TaNb2O6 [P-421m]; r2SCAN; shear modulus G 92 GPa; modulus of elasticity 246 GPa
Th3Ga3CsTe3 [P-31m]; HSE06; calculated energy band gap 0.0 eV
Ti2GeO6 [Pnnm]; r2SCAN; self-trapped electron level depth 0.74 eV; stabilization energy due to electron self-trapping 0.12 eV
InIrSi3P4 [P1]; r2SCAN; E_form -0.4 eV/atom
Al2SeO6 [P4_2/mnm]; HSE06; calculated minimum direct energy gap 3.49 eV; calculated band-gap energy (incl. SOC) 3.50 eV
chair graphane (CH); r2SCAN+rVV10; shear modulus G 71 GPa; modulus of elasticity 165 GPa
Nb4V6Pt5B18 [P-3m1]; r2SCAN; E_form -0.6 eV/atom
(110) β-AlCo surface; r2SCAN; surface energy γ 2.4 J/m²
B2AsP [P-4m2]; r2SCAN+rVV10; mass density 4.21 g/cm^3; energy above the convex hull of competing phases 21 meV atom⁻¹; cohesive energy (E_coh) 5.09 eV/atom
Li2PrGe2 [I4/mmm], (001) surface; RPBE; non-dissociative N2 adsorption energy with the RPBE functional -0.34 eV
Ga4O8H8Cl3F [P1]; HSE06; calculated minimum direct energy gap 5.09 eV; calculated band-gap energy (incl. SOC) 5.06 eV
(130) Zr4N5H surface [I4]; r2SCAN; WF 2.4 eV
zircon-type YAsO4, face: (1 0 0), atoms: as cut; a search for surface states (r2SCAN); calculated combined extension of occupied and unoccupied surface states into the gap 0.70 eV; calculated intrusion of filled surface bands into the bulk gap 0.69 eV; calculated energy depth to which empty surface states extend into the bandgap 0.01 eV
Dy3SrSi4 [P2_1/m]; r2SCAN; E_form -0.8 eV/atom
Rb3Al11O18 [C2/m]; r2SCAN+rVV10; E_form -3.1 eV/atom
AlReGe [I4mm]; r2SCAN; volume per atom 14 Å³ per atom
Al2Ni5O8 [C2/m]; r2SCAN+U; bulk modulus B0 198 GPa
(110) Ga2CoLi surface [Fm-3m]; r2SCAN+rVV10; WF 3.5 eV
TiCoGa5 [P4/mmm], (113) surface, no spin; r2SCAN; WF 4.4 eV
Li3Ca8Co5Si8O32 [P-1]; r2SCAN (remark: the magnetic order is undecided); largest local moment 2.78 μB; μ_0M_s 0.07 T; magnitude of the spin polarisation P at the Fermi energy 34 %; E(lowest non-FM order) − E(FM) -5.7 meV per magnetic atom
Co3NiTe8 [P2/m]; r2SCAN; volume per atom 23 Å³ per atom
Ta3VAsP3 [Pmm2]; PBEsol; bulk modulus B0 204 GPa
MoTiN2 [P6_3/mmc], neutral Va_{N} center, N-rich regime; r2SCAN; formation energy E_f 0.7 eV
γ-Ni31Si12; r2SCAN (remark: another defect is cheaper); formation energy E_f of the most favorable swap defect between two different elements 1.50 eV